Formula	Symmetry	Method	net spin moment [Bohr magnetons per atom]
orthorhombic NiFeGaO₄	No. 74	r²SCAN+U	0.43